Simulation summary

crystal  system  method  remark  result
V_O near the a-HfO2/a-Al2O3 interface  0.9 Å into the amorphous HfO2 from interface 1, total charge +2, reaction: H in the O vacancy + H on a nearby anion → the vacancy + H2  r2SCAN + harmonic transition-state theory  one path at one site in one model; may include a change elsewhere in the stack; only H's modes are counted, with one too many at the saddle; no tunnelling; not checked against measurements  H/D KIE for the forward step at 125 °C 2.1; H/D KIE for the forward step at 400 °C 1.4
V_O near the interface of an amorphous Al2O3 layer on bixbyite In2O3(001)  2.5 Å into the bixbyite In2O3 from interface 2, total charge +1, reaction: H in the O vacancy → the vacancy + H on a nearby anion  r2SCAN + harmonic transition-state theory  one path at one site in one model; only H's modes are counted; no tunnelling; not checked against measurements  H/D KIE for the forward step at 125 °C 1.6; H/D KIE for the forward step at 400 °C 1.5
near-interface Si dangling bond with three C neighbours at nitrided SiO2 on the (0001) and (000-1) faces of 4H-SiC  0.7 Å into the 4H-SiC from interface 1, the Si face, (0001), of 4H-SiC against nitrided SiO2, total charge 0, reaction: Si• + H2O → Si-OH + H  r2SCAN + harmonic transition-state theory  one path at one site in one model; the bonds that change differ from those named; only H's modes are counted; no tunnelling; not checked against measurements  H/D KIE for the forward step at 125 °C 6.4; H/D KIE for the forward step at 400 °C 2.9; ratio of reverse rate constants for H and D, kr(H)/kr(D), at 125 °C 1.2; ratio of reverse rate constants for H and D, kr(H)/kr(D), at 400 °C 1.3
regular network O atom close to the interface of amorphous HfO2 on amorphous InGaZnO4  1.8 Å into the amorphous HfO2 from interface 2, total charge +1, reaction: O-H → H on another O, sought towards the channel's middle  r2SCAN + harmonic transition-state theory  one path at one site in one model; only H's modes are counted; no tunnelling; not checked against measurements  H/D KIE for the forward step at 125 °C 3.4; H/D KIE for the forward step at 400 °C 2.2
an O vacancy near the interface of amorphous Al2O3 on amorphous In3GaZn2O8  0.4 Å into the amorphous In3GaZn2O8 from interface 1, total charge +1, reaction: H in the O vacancy → the vacancy + H on a nearby anion  r2SCAN + harmonic transition-state theory  one path at one site in one model; only H's modes are counted; no tunnelling; not checked against measurements  H/D KIE for the forward step at 125 °C 2.0; H/D KIE for the forward step at 400 °C 1.7; ratio of reverse rate constants for H and D, kr(H)/kr(D), at 125 °C 5.2; ratio of reverse rate constants for H and D, kr(H)/kr(D), at 400 °C 2.8
dangling bond on a silicon atom with two Si and one O nearest neighbors, in the vicinity of the HfO2/Si(001) interface  0.6 Å into the Si from interface 2, the lower (001) face of Si against HfO2, total charge +1, reaction: Si-H + H on an anion → bare Si + H2  r2SCAN + harmonic transition-state theory  one path at one site in one model; the reactants have a lower arrangement; only H's modes are counted, with one too many at the saddle; no tunnelling; the same calculation in HSE06 missed its lab check  H/D KIE for the forward step at 125 °C 2.5; H/D KIE for the forward step at 400 °C 1.6
V_O defect in the vicinity of the interface between Al2O3 and the Ga-terminated (001) surface of GaAs  0.1 Å into the amorphous Al2O3 from interface 1, the upper cation-terminated (001) face of GaAs against Al2O3, total charge 0, reaction: the O vacancy + H2 → 2 H on its cations  r2SCAN + harmonic transition-state theory  one path at one site in one model; only H's modes are counted; no tunnelling; not checked against measurements  H/D KIE for the forward step at 125 °C 2.0; H/D KIE for the forward step at 400 °C 1.8; ratio of reverse rate constants for H and D, kr(H)/kr(D), at 125 °C 1.1; ratio of reverse rate constants for H and D, kr(H)/kr(D), at 400 °C 1.2
Si2N2O on a Si(001) substrate  Si dangling bond (backed by three Si, a centre of the Pb family) near the interface, 0.8 Å into the Si from interface 1, total charge 0, reaction: Si• + H2 → Si-H + H  r2SCAN + harmonic transition-state theory  one path at one site in one model; the released atom ends up bonded, not free; an end point may not be fully relaxed; more than one step, with one saddle converged; the path dips below its start; only H's modes are counted; no tunnelling; the same calculation in HSE06 missed its lab check  H/D KIE for the forward step at 125 °C 4.3; H/D KIE for the forward step at 400 °C 2.7